L12 Ni3Pt (Pm-3m) by GGA-PBE => magnetic moment 0.61 Bohr magnetons per atom [lab value: saturation moment per atom 0.415 μB (Cu3Au type, 0 K, ordered state)]
Ba₂LaRuO₆ (R3̄) by r2SCAN meta-GGA => magnetic moment 0.00 Bohr magnetons per atom
Fe₃TiO₆ (P1̄) by r2SCAN+U => magnetic moment 0.00 Bohr magnetons per atom
KGaO₂ (Pna2₁) by GGA-PBE => magnetic moment 0.00 Bohr magnetons per atom